Simulation summary

When W3MoSe2Te6 in Pm is calculated with r²SCAN+D3(BJ), the lattice parameter along the a axis is 6.197 Å, the unit-cell edge length b is 3.437 Å, the c-axis lattice parameter is 14.13 Å, the mass density is 8.672 g cm⁻³, the nearest-neighbor distance averaged over all atoms is 2.671 Å and the conventional unit-cell parameter β is 91.02 °.
When In3AsSb2 in I4/mmm, no. 139 is calculated with PBE, the lattice parameter along the a axis is 4.258 Å, the c-axis lattice parameter is 18.07 Å, the mass density is 6.718 g cm⁻³, the nearest-neighbor distance averaged over all atoms is 2.926 Å, the shortest In–X distance (X in the first shell) is 2.835 Å and the maximum first-shell In–neighbour separation r_max is 3.153 Å.
We ran PBEsol on NbTi7N8 in C2/m, no. 12 (under uniaxial strain of +1% in the [100] direction) and found that its lattice parameter along the a axis is 19.83 Å, its unit-cell edge length b is 2.977 Å, its c-axis lattice parameter is 5.165 Å, its mass density is 5.904 g cm⁻³, its nearest-neighbor distance averaged over all atoms is 2.104 Å and its shortest N–X distance (X in the first shell) is 2.083 Å.
When SrLi4Se2I2 in P4/mmm, no. 123 (under uniaxial strain of -1% in the [110] direction) is calculated with PBEsol, the lattice parameter along the a axis is 4.662 Å, the c-axis lattice parameter is 11.30 Å, the mass density is 3.565 g cm⁻³, the nearest-neighbor distance averaged over all atoms is 2.670 Å, the shortest Se–X distance (X in the first shell) is 2.466 Å and the maximum first-shell Se–neighbour separation r_max is 2.466 Å.
Measurements on unstrained Ag2S (α, monoclinic, P21/c) find a density of 7.26 g/cm³ (X-ray). We ran PBEsol on Ag2S in Cmcm (-2.4% biaxial strain in the (001) plane) and found that its lattice parameter along the a axis is 4.540 Å, its unit-cell edge length b is 6.779 Å, its c-axis lattice parameter is 7.502 Å, its mass density is 7.128 g cm⁻³, its nearest-neighbor distance averaged over all atoms is 2.406 Å and its shortest S–X distance (X in the first shell) is 2.401 Å.
We ran PBE+D3(BJ) on KNbCl6 in F-43m and found that its lattice parameter along the a axis is 9.808 Å, its mass density is 2.426 g cm⁻³, its nearest-neighbor distance averaged over all atoms is 2.504 Å, its shortest K–X distance (X in the first shell) is 3.469 Å and its maximum first-shell K–neighbour separation r_max is 3.469 Å.
When Ag2Co3TaO8 in C2/m is calculated with PBE+U, the lattice parameter along the a axis is 10.27 Å, the unit-cell edge length b is 6.483 Å, the c-axis lattice parameter is 6.241 Å and the conventional unit-cell parameter β is 124.3 °.
We ran r2SCAN on Ga4Na9 in Cmcm, no. 63 (-1.5% biaxial strain parallel to (001)) and found that its lattice parameter along the a axis is 5.260 Å, its unit-cell edge length b is 9.115 Å, its c-axis lattice parameter is 27.30 Å, its mass density is 2.465 g cm⁻³, its nearest-neighbor distance averaged over all atoms is 2.892 Å and its shortest Ga–X distance (X in the first shell) is 2.394 Å.